Simulation summary

reaction Ni(tmeda)Cl2(g) → Ni(s) + tmeda(g) + Cl2(g), tmeda: tetramethylethylenediamine | CCSD(T) with measured sublimation enthalpies | ΔH_298K for the reaction: 3.45 eV
MoF6/Al(CH3)3 process for Mo, MoF6(g) + 2 Al(CH3)3(g) → Mo(s) + 2 AlF3(g) + 3 C2H6(g) | ωB97M(2) with measured sublimation enthalpies (remark: the same calculation in ωB97M-V missed its lab check) | ΔH_298K for the reaction: -9.26 eV
reaction MoOCl4(g) + 7/3 SiH3CH3(g) → MoSi2(s) + 1/3 SiCl3CH3(g) + CO(g) + 3 H2(g) + CH4(g) + 3 HCl(g) | ωB97M(2) with measured sublimation enthalpies and rev-vdW-DF2's formation energy of the solid (remark: the same calculation in ωB97M-V missed its lab check) | ΔH_298K for the reaction: -1.28 eV